Simulation summary

Calculations on an Al atom (in CH3Al; bonded to C, and to 3 O of the surface) of the adsorbed product of the step O-H* + O-AlMe2* → (O)2AlMe* + CH4 (earlier: AlMe3 monomer binds at O-H and loses Me as CH4) on hydroxylated (0001) surface of hexagonal La2O3 with 10.0 OH groups per nm² (adsorbate coverage of 0.83 per nm²) with r2SCAN on r2SCAN+rVV10 geometries (remark: one of several forms of this termination; the surface is metastable, as it has a lower form; the product may have lower forms) yield a Bader charge of Al (ground state) of 2.41 e.

Calculations on Al on Ti's site next to a vacancy of O in tetragonal SrTiO3 (I4/mcm) (charge +1, on the O site with 2 Ti at 1.96 Å and 4 Sr at 2.76 Å, atom: Al with 5 O at 1.78 to 1.90 Å, part of the defect) with DFT (r2SCAN) yield a Bader charge of Al (ground state) of 2.48 e.